Calculated properties

crystal	space group	case	functional	remark	result
Mg3Zn2Sn	P4/mmm	neutral Zn vacancy, 54-atom cell	PBEsol	doubtful	density of states within about 0.4 eV of the Fermi level 0.339 states/eV per atom
tetragonal Ba2PdAg3Sb4	P-4m2	neutral interstitial hydrogen atom, 30-atom supercell	HSE06	doubtful	density of states within about 0.4 eV of the Fermi level 0.306 states/eV per atom
tetragonal Nb2AlSb3	P-4m2	neutral antimony self-interstitial, 24-atom supercell	PBEsol	-	density of states within about 0.4 eV of the Fermi level 0.386 states/eV per atom
monoclinic Ir2Co2PtAl5	C2/m	-	HSEsol	-	density of states within about 0.4 eV of the Fermi level 0.246 states/eV per atom
corundum-type Ti2O3	-	gold at the titanium position, Au doping level: 6.25%	PBEsol	doubtful: the average over energy may be far from the value at the Fermi level itself, and can even change the other way	density of states within about 0.4 eV of the Fermi level 0.517 states/eV per atom
rhombohedral BaNiCu2	R-3m	iron at the copper position, 1 out of 16	r2SCAN	-	density of states within about 0.4 eV of the Fermi level 0.584 states/eV per atom; spin polarisation near the Fermi level -3.22 %; net spin moment of the cell 3.455 μB; largest spin moment on one atom 2.964 μB
Ti3TaAl2C2	P3m1	B substituting for C (next to 6 Ti), 25% B	LDA	-	density of states within about 0.4 eV of the Fermi level 0.484 states/eV per atom
PtCuAl6	Pmmm	Zn substituting for Al (site 1 of 3), 1 in 24	HSE06	-	density of states within about 0.4 eV of the Fermi level 0.318 states/eV per atom
monoclinic Au3In2Sb	C2/m	-	rev-vdW-DF2	doubtful	density of states within about 0.4 eV of the Fermi level 0.389 states/eV per atom
monoclinic HfTiMo2N2	Pm	neutral molybdenum-on-hafnium antisite, 24-atom supercell	r2SCAN	-	density of states within about 0.4 eV of the Fermi level 0.492 states/eV per atom
HfPtGa6	R-3m	neutral Hf interstitial, 32-atom cell	HSE06	-	density of states within about 0.4 eV of the Fermi level 0.274 states/eV per atom
rhombohedral Lu3Pd4	R-3	neutral lutetium monovacancy, 28-atom supercell	HISS	-	density of states within about 0.4 eV of the Fermi level 0.345 states/eV per atom
MoPt3	P63/mmc	-	HSE06	-	density of states within about 0.4 eV of the Fermi level 0.475 states/eV per atom
cubic VWCr2	Fm-3m	neutral chromium monovacancy, 32-atom supercell	LDA	-	density of states within about 0.4 eV of the Fermi level 0.743 states/eV per atom
monoclinic Y3Ga2Ge2	C2/m	-	BEEF-vdW	-	density of states within about 0.4 eV of the Fermi level 0.557 states/eV per atom
tetragonal CaRh2Si2	I4/mmm	germanium at the silicon position, 1 out of 10	PBEsol	-	density of states within about 0.4 eV of the Fermi level 0.353 states/eV per atom
rhombohedral RhBiS2	R-3m	selenium at the sulfur position, 1 out of 14	LDA	-	density of states within about 0.4 eV of the Fermi level 0.299 states/eV per atom
rhombohedral Hf2Zr2WC5	R3m	molybdenum at the hafnium position (site 2 of 2), 1 out of 6	PBEsol	doubtful: the cells may differ in a second way, such as a distortion that only some of them made, so their differences needn't come from the stated change	density of states within about 0.4 eV of the Fermi level 0.274 states/eV per atom
Hf4VC5	I4/mmm	neutral V-on-Hf antisite (site 1 of 2), 50-atom cell	PBEsol	-	density of states within about 0.4 eV of the Fermi level 0.264 states/eV per atom
orthorhombic CaLaAgSi3	Fmmm	-	HSE06	-	density of states within about 0.4 eV of the Fermi level 0.310 states/eV per atom
monoclinic Ba4Bi7Sb	P2/m	-	rev-vdW-DF2	-	density of states within about 0.4 eV of the Fermi level 0.520 states/eV per atom
hexagonal Hf4SnAsN2	P-6m2	tungsten at the hafnium position (site 2 of 2), 1 out of 16	r2SCAN+rVV10	-	density of states within about 0.4 eV of the Fermi level 0.357 states/eV per atom
UTcC2	Pnma	-	BEEF-vdW	-	density of states within about 0.4 eV of the Fermi level 1.312 states/eV per atom
Cu3SbTe4	I-42m	neutral Cu-on-Sb antisite, 40-atom cell	HSE06	-	density of states within about 0.4 eV of the Fermi level 0.310 states/eV per atom